First-principles data

Formula  Theory  Remark  Transition-state energy relative to the adsorbed reactant [eV]
CH2C(C)CH(ads) → CHC(C)CH(ads) + H(ads) on the Mo(111) surface  r2SCAN+rVV10//rev-vdW-DF2  the same calculation in rev-vdW-DF2 missed its lab check  0.83
the reaction CH2NC* → CHNC* + H* on Ru(0001)  rev-vdW-DF2  this method missed its lab check  0.43